Crystal	Space group	Case	Theory	Remark	Surface formation energy [J/m^2]
tetragonal intermetallic Ta3WRu2	#123	(101) surface, 6.0 Å film	HISS	doubtful: it includes the strain energy of another functional's geometry	3.66
hexagonal intermetallic V5Cr	#194	(10-10) surface, 12.8 Å film	PBEsol	-	2.82
Ti2Co3Si	P63/mmc	(10-10) surface, 4.1 Å film	HISS	doubtful: it includes the strain energy of another functional's geometry	2.92
tetragonal intermetallic RhPd5	#123	(101) surface, 5.3 Å film	MS-B86bl	doubtful: it includes the strain energy of another functional's geometry	1.83
tetragonal intermetallic Zr2ZnIn	#123	(110) surface, 4.3 Å film	PET-MAD-S 1.6 (machine-learned potential)	-	1.62
hexagonal titanium chromium aluminum carbide (Ti4CrAlC2)	#187	(11-20) surface, 6.0 Å film	MACE-MPA-0 (machine-learned potential)	-	2.09
trigonal vanadium molybdenum phosphide (VMoP2)	#164	(10-10) surface, 10.9 Å film	PET-MAD-S 1.6 (machine-learned potential)	-	1.72
MgCN2	R-3m	(10-10) surface, 5.6 Å film	MACE-MPA-0 (machine-learned potential)	doubtful: the cells may differ in a second way, such as a distortion that only some of them made, so their differences needn't come from the stated change	1.02
orthorhombic iridium palladium germanide (IrPdGe2)	#31	(100) surface, 7.3 Å film	OFR2	doubtful: it includes the strain energy of another functional's geometry	1.64
Fe2Ir3	R-3m	(10-11) surface, 4.6 Å film	PBEsol	-	3.04
rhombohedral CdInPSe	#160	(11-20) surface, 10.5 Å film	LDA	doubtful: it includes the strain energy of another functional's geometry	0.59
tetragonal barium zinc silicide (BaZn2Si2)	#139	(100) surface, 6.7 Å film	LDA	doubtful: it includes the strain energy of another functional's geometry	1.03
rhombohedral intermetallic NiAgCu2	#160	(11-20) surface, 6.6 Å film	HISS	doubtful: it includes the strain energy of another functional's geometry	0.84
monoclinic rubidium beryllium iodide (RbBeI3)	#12	(001) surface, 6.0 Å film	r2SCAN	-	0.05
monoclinic Cs2CdAsH	#11	(010) surface, 4.5 Å film	PBEsol	-	0.26
orthorhombic intermetallic Ti3ZnAl	#63	(010) surface, 10.3 Å film	MS-PBEl	doubtful: it includes the strain energy of another functional's geometry	2.44
SrCaO2	P4/mmm	(110) surface, 12.4 Å film	HSE06	-	0.55
monoclinic ordered Cd0.75Zn0.25S0.75Se0.25	#8	(010) surface, 8.1 Å film	SevenNet-l3i5+D3(BJ) (machine-learned potential)	-	0.46
SrMg2Zn2In2	R-3m	(11-20) surface, 9.2 Å film	HSE06	doubtful: it includes the strain energy of another functional's geometry	0.72
tetragonal intermetallic Pt4Ni3Sn	#139	(100) surface, 9.7 Å film	AM05	doubtful: it includes the strain energy of another functional's geometry	2.20
monoclinic lanthanum gold silicide (La3Au2Si4)	#12	(010) surface, 4.2 Å film	r2SCAN	-	1.20
rhombohedral ordered Mg0.25Hg0.5Zn0.25S	#160	(11-20) surface, 10.1 Å film	r2SCAN	-	0.37
AuIn2SnBi	P3m1	(11-20) surface, 9.0 Å film	HSE06	doubtful: it includes the strain energy of another functional's geometry	0.46
tetragonal Rb	#139	(001) surface, 21.3 Å film	MS1	doubtful: it includes the strain energy of another functional's geometry	0.09
trigonal U2PN2	#164	(11-20) surface, 7.5 Å film	r2SCAN	doubtful: it includes the strain energy of another functional's geometry	1.48
orthorhombic intermetallic ZrPtGa2	#62	(001) surface, 4.9 Å film	PBEsol	-	1.77
Rh2Pd	P-3m1	(0001) surface, 19.8 Å film	r2SCAN+SOC	-	2.47
monoclinic cobalt iron selenide (CoFe2Se4)	#12	(010) surface, 8.7 Å film	PBEsol	-	0.67
monoclinic molybdenum arsenide (MoAs2)	#12	(010) surface, 8.2 Å film	PET-OMat-S (machine-learned potential)	-	1.29
tetragonal intermetallic NbMo2	#139	(110) surface, 9.0 Å film	HISS	doubtful: it includes the strain energy of another functional's geometry	3.25
tetragonal Na3SbS4	-	(100) surface, 10.6 Å film	PBEsol	-	0.27
hexagonal cesium cobalt fluoride (CsCoF3)	#194	(11-20) surface, 6.2 Å film	SevenNet-0 (machine-learned potential)	-	0.21